Calculations on an O–S defect pair (OC–SC) in 4H-carborundum (4H polytype, charge +1, spin 1/2, on the hexagonal site of C and the hexagonal site of C, about C1 symmetry, nucleus: Si with 1 O at 1.81 Å and 3 C at 1.84 to 1.87 Å, with the most spin) with HSE06 hybrid DFT (remark: probably depends on the cell's size; sensitive to the k-mesh; rough, as it's sensitive to the k-mesh; the isotropic part lacks core polarization) yield a ²⁹Si isotropic hyperfine coupling constant of -16.2 MHz and an axial spin-dipolar term b of the ²⁹Si A-tensor (A∥ = a_iso + 2b) of -11.2 MHz.

Calculations on a Sn–Cu defect pair (Sn_Si–Cu_i) in diamond cubic elemental silicon [Fd-3m, No. 227] (charge 0, spin 1/2, about C2v symmetry, nucleus: Si with 4 Si at 2.36 to 2.38 Å and 1 Cu at 2.77 Å, 2.77 Å from the atom with the most spin) with r2SCAN on HSE06 geometries (remark: probably depends on the cell's size; the isotropic part lacks core polarization) yield a ²⁹Si isotropic hyperfine coupling constant of -26.5 MHz and an axial spin-dipolar term b of the ²⁹Si A-tensor (A∥ = a_iso + 2b) of -0.41 MHz.